DFT results

amorphous InGaZnO4 quenched at 270 K/ps, O atom (bonded to 1 Ga and 3 Zn at 1.97 to 2.03 Å), undefected host, quenched structure no. 4; HSE06 on r2SCAN geometries (remark: such values missed their lab check; a learned potential made the glass); quadrupole coupling C_Q of ¹⁷O: -2.12 MHz
SiH3(NEt2) adsorbed on α-cristobalite SiO2(101) with 4.9 single silanols per nm², 0.61 intact molecules per nm²; ωB97M-V//r2SCAN+rVV10 (remark: the same calculation in r2SCAN+rVV10 missed its lab check); adsorption energy (negative if bound): -0.82 eV
polar Pca2₁ orthorhombic HfO2, (101) film, 0% biaxial strain, single domain, axis 1 = long axis, axis 3 ∥ P (fluorite reference); r2SCAN+rVV10 (remark: not checked against measurements); piezoelectric constant d33,f of a clamped film (along its normal): -3.34 pm/V